First-principles data

Crystal	Symmetry	System	Theory	Remark	Calculated band gap [eV]
Pt3Ni	-	(100) film, about 8 Å thick	HISS	-	0.00
Sr<sub>4</sub>Cu<sub>2</sub>O<sub>4</sub>BrClI<sub>2</sub>	Amm2, No. 38	-	HSE06	doubtful	1.27
K<sub>3</sub>RbCl<sub>8</sub>F<sub>4</sub>	I4/mmm, No. 139	-	HSE06	-	4.16
Ti<sub>2</sub>Al<sub>3</sub>	I4/mmm, No. 139	-	HSE06	-	0.00
Ti<sub>3</sub>TaIn<sub>2</sub>	P-3m1, No. 164	(10-10) surface, 12.1 Å film	HISS	-	0.00
Pd<sub>5</sub>Ni<sub>7</sub>	Cmmm, No. 65	-	HSE06	-	0.00
TiBi<sub>4</sub>	C2/c, No. 15	(001) surface, 9.0 Å film	HISS	-	0.00
InSb<sub>3</sub>S<sub>6</sub>	Cmc2<sub>1</sub>, No. 36	-	HSE06+D3	-	2.07
ZrGe<sub>3</sub>S<sub>2</sub>Se<sub>6</sub>	P1, No. 1	-	HSE06+D3(BJ)	-	0.00
Os<sub>2</sub>Sb<sub>2</sub>TeS	P-1, No. 2	-	HSE06	-	1.31
Sc<sub>6</sub>CN<sub>2</sub>	C2/m, No. 12	-	HSE06	-	0.00
NbTi<sub>2</sub>C<sub>3</sub>	P-3m1, No. 164	-	HSEsol	-	0.00
WRu<sub>2</sub>	I4<sub>1</sub>/amd, No. 141	-	MVS	-	0.00
FeCoSb<sub>4</sub>	P2/m, No. 10	(110) surface, 11.2 Å film	HSE06	-	0.00
Ru<sub>4</sub>PdSi<sub>5</sub>	P4/mmm, No. 123	(110) surface, 6.2 Å film	HSE06	-	0.00
TiNb<sub>2</sub>Ru<sub>6</sub>Al<sub>3</sub>	Immm, No. 71	(001) surface, 12.9 Å film	PBEsol	-	0.00